Simulation summary

zirconium silicate (space group No. 141), oxygen-site nitrogen (N_O) | DD-RSH-CAM (remark: this method missed its lab check) | (4+/0) defect level above the top of the valence band 2.64 eV | (4+/0) defect level below the bottom of the conduction band 5.35 eV | (0/1−) defect level above the top of the valence band 3.63 eV | (0/1−) defect level below the bottom of the conduction band 4.37 eV
monoclinic zirconia, zirconium-site copper (Cu_Zr), net spin 2 μB at charge +1 and 1 μB at charge 0 | HSE06 (remark: the same atoms are lower as another defect; the host itself traps this carrier about as well) | (1+/0) defect level above the top of the valence band 0.50 eV | (1+/0) defect level below the bottom of the conduction band 4.79 eV
disilicon dinitride oxide (space group No. 36), silicon-site vanadium, in its lowest form at each charge | r2SCAN (remark: not checked against measurements) | (1+/0) defect level above the top of the valence band 1.39 eV | pressure coefficient of ε(+1/0) − EV 27 meV/GPa | pressure coefficient of EC − ε(+1/0) 40 meV/GPa
Zn4SeS3 (space group P-43m), Zr on Zn's site, an ordered alloy | G0W0 from r2SCAN + r2SCAN relaxation energies (remark: less sure for a partly filled d or f shell; the host's gap may be too narrow; not converged with the cell's size; not checked against measurements) | (2+/1+) defect level above the top of the valence band 1.96 eV
wurtzite gallium nitride (space group No. 186), pair made of gallium-site lithium and gallium-site iron (Li_Ga–Fe_Ga), in its lowest form at each charge | DD-r2SCAN (remark: its two charges lie on unlike sites or axes; not checked against measurements) | (1−/2−) defect level above the top of the valence band 1.59 eV | pressure coefficient of ε(-1/-2) − EV 2 meV/GPa | pressure coefficient of EC − ε(-1/-2) 35 meV/GPa
magnesium oxide (space group No. 225), magnesium-site osmium (Os_Mg), net spin 1 μB at charge +1 and 0 μB at charge 0 | HSE06 | (1+/0) defect level above the top of the valence band 3.54 eV | (1+/0) defect level below the bottom of the conduction band 2.99 eV
Ga3AlP4 (space group No. 215), interstitial platinum atom (Pt_i), an ordered alloy | DD-RSH-CAM (remark: a lower state may be missing; spin-orbit coupling matters here, and is left out; less sure for a partly filled d or f shell; a charge may not be stable; this method missed its lab check) | (2+/1+) defect level above the top of the valence band 0.02 eV | (2+/1+) defect level below the bottom of the conduction band 2.36 eV
Aurivillius-phase strontium bismuth tantalate (space group No. 36), interstitial manganese atom (Mn_i) | G0W0 from r2SCAN + r2SCAN relaxation energies (remark: a lower state may be missing; less sure for a partly filled d or f shell; an unsure finite-size correction; the carriers may be the host's own; a charge may not be stable; the host's gap is unsure; a doubtful quasiparticle; not converged with the cell's size; not checked against measurements) | (7+/6+) defect level above the top of the valence band 0.46 eV
alpha-quartz SiO2 (space group P3221), C on O's site next to a vacancy of O, net spin 2 μB at charge 0 and 1 μB at charge -1 | HISS (remark: the spin is unsure; this method missed its lab check) | (0/1−) defect level above the top of the valence band 5.20 eV | (0/1−) defect level below the bottom of the conduction band 3.77 eV
MgZn3Se4 (space group No. 215), zinc-site rhenium (Re_Zn), an ordered alloy | DD-RSH-CAM (remark: spin-orbit coupling matters here, and is left out; less sure for a partly filled d or f shell) | (2+/1+) defect level above the top of the valence band 0.83 eV | (2+/1+) defect level below the bottom of the conduction band 2.54 eV | (1+/0) defect level above the top of the valence band 1.49 eV | (1+/0) defect level below the bottom of the conduction band 1.88 eV
monoclinic gallium oxide, pair made of oxygen-site sulfur and gallium-site beryllium (S_O–Be_Ga), in its lowest form at each charge | r2SCAN (remark: not checked against measurements) | (1+/1−) defect level above the top of the valence band 1.17 eV | pressure coefficient of ε(+1/-1) − EV 5 meV/GPa | pressure coefficient of EC − ε(+1/-1) 40 meV/GPa
cubic Sc2O3 (space group Ia-3), K on Sc's site, on the 8a site with 6 O neighbours at a mean 2.12 Å | DD-RSH-CAM (remark: a charge may not be stable; the host's gap may be too wide) | (2+/1+) defect level above the top of the valence band 1.44 eV | (2+/1+) defect level below the bottom of the conduction band 5.84 eV | (1+/0) defect level above the top of the valence band 1.66 eV | (1+/0) defect level below the bottom of the conduction band 5.62 eV | (0/1−) defect level above the top of the valence band 2.00 eV | (0/1−) defect level below the bottom of the conduction band 5.28 eV
zinc blende ZnTe, interstitial hydrogen atom (H_i), net spin 1 μB at charge 0 and 0 μB at charge -1 | DD-r2SCAN (remark: one charge is never the lowest (negative U)) | (0/1−) defect level above the top of the valence band 0.75 eV | (0/1−) defect level below the bottom of the conduction band 1.75 eV
corundum (alumina), aluminum-site lead (Pb_Al), in its lowest form at each charge | r2SCAN (remark: not checked against measurements) | (0/1−) defect level above the top of the valence band 3.55 eV | pressure coefficient of ε(0/-1) − EV 23 meV/GPa | pressure coefficient of EC − ε(0/-1) 27 meV/GPa
silicon carbodiimide nitride (space group No. 41), silicon-site ruthenium (Ru_Si) | G0W0 from r2SCAN + r2SCAN relaxation energies (remark: less sure for a partly filled d or f shell; the host's gap may be too narrow; not converged with the cell's size; not checked against measurements) | (1+/0) defect level above the top of the valence band 2.00 eV | (0/1−) defect level above the top of the valence band 3.41 eV
monoclinic HfO2 (space group P21/c), Mg on Hf's site next to S on O's site, in its lowest form at each charge | DD-r2SCAN (remark: its two charges lie on unlike sites or axes; not checked against measurements) | (2+/0) defect level above the top of the valence band 2.97 eV | pressure coefficient of ε(+2/0) − EV 11 meV/GPa | pressure coefficient of EC − ε(+2/0) -4 meV/GPa
InAlP2 (space group P-4m2), Ti on Al's site | r2SCAN with HSE06 band edges (remark: less sure for a partly filled d or f shell; this method missed its lab check) | (1+/0) defect level above the top of the valence band 0.99 eV | (1+/0) defect level below the bottom of the conduction band 1.27 eV | (0/1−) defect level above the top of the valence band 1.74 eV | (0/1−) defect level below the bottom of the conduction band 0.52 eV
diamond cubic silicon (space group No. 227), pair made of an interstitial lithium atom and a substitutional platinum impurity (Li_i–Pt_Si), in its lowest form at each charge | DD-r2SCAN (remark: the spin is unsure) | (1+/0) defect level above the top of the valence band 0.49 eV | pressure coefficient of ε(+1/0) − EV 3 meV/GPa | pressure coefficient of EC − ε(+1/0) -20 meV/GPa
zinc blende cadmium telluride (space group No. 216), cadmium-site antimony (Sb_Cd) | r2SCAN+rVV10 with HSE06 band edges (remark: a charge may not be stable; spin-orbit coupling matters here, and is left out) | (2+/1+) defect level above the top of the valence band 0.04 eV | (2+/1+) defect level below the bottom of the conduction band 1.54 eV
rhombohedral BaTiO3 (space group R3m), Ag on Ti's site | G0W0 from r2SCAN + r2SCAN relaxation energies (remark: less sure for a partly filled d or f shell; a charge may not be stable; the host's gap is unsure; not converged with the cell's size; not checked against measurements) | (1+/0) defect level above the top of the valence band 0.84 eV
diamond (carbon), substitutional nitrogen impurity (N_C), net spin 0 μB at charge +1 and 1 μB at charge 0 | DD-r2SCAN | (1+/0) defect level above the top of the valence band 3.43 eV | (1+/0) defect level below the bottom of the conduction band 2.16 eV [expt.: C (diamond, Fd-3m): defect level below the conduction band 1.7 eV (for N, donor, deep level), defect level below the conduction band 1.7 eV (for N, deep donor)]
HfZrO4 (space group Cmmm), Ce on Hf's site | DD-RSH-CAM (remark: less sure for a partly filled d or f shell; not checked against measurements) | (0/1−) defect level above the top of the valence band 4.16 eV | (0/1−) defect level below the bottom of the conduction band 2.36 eV
orthorhombic antimony trisulfide, antimony-site palladium (Pd_Sb), on the 4c site with 5 S neighbours at a mean 2.70 Å | r2SCAN+rVV10 with HSE06 band edges (remark: less sure for a partly filled d or f shell) | (1+/0) defect level above the top of the valence band 0.37 eV | (1+/0) defect level below the bottom of the conduction band 1.46 eV | (0/1−) defect level above the top of the valence band 0.80 eV | (0/1−) defect level below the bottom of the conduction band 1.03 eV | (1−/3−) defect level above the top of the valence band 1.28 eV | (1−/3−) defect level below the bottom of the conduction band 0.55 eV
ferroelectric LiNbO3 (space group R3c), Pt on Li's site | r2SCAN with HSE06 band edges (remark: spin-orbit coupling matters here, and is left out; less sure for a partly filled d or f shell; the host's gap is unsure) | (3+/1+) defect level above the top of the valence band 3.31 eV | (3+/1+) defect level below the bottom of the conduction band 1.72 eV | (1+/1−) defect level above the top of the valence band 3.36 eV | (1+/1−) defect level below the bottom of the conduction band 1.67 eV